{"formula": "ZnPS3 on SnS2", "xc": "r2SCAN+rVV10 with HSE06 band edges", "Ec(top layer) - Ec(bottom layer) [eV]": 1.61}